Simulation summary

r²SCAN predicts that Y2ZrO5 in Cmc21 has a density of 4.63 g/cm³, an energy above competing phases of 49 meV/atom and a cohesive energy of 7.30 eV/atom.
r²SCAN gives Li2CuSn in F-43m a density of 5.31 g/cm³, an energy above competing phases of -11 meV/atom, a cohesive energy of 2.90 eV/atom and a states at Fermi level of 0.25 per eV per atom.
r²SCAN predicts that Lu2S3 in R-3c has a density of 6.26 g/cm³, an energy above competing phases of 16 meV/atom and a cohesive energy of 5.81 eV/atom. When it is measured, the density is 6.26 g/cm³ (corundum).
r2SCAN+rVV10 predicts that MgAl2SiN4 in I-42m has a density of 3.22 g/cm³, an energy above competing phases of 42 meV/atom and a cohesive energy of 5.67 eV/atom.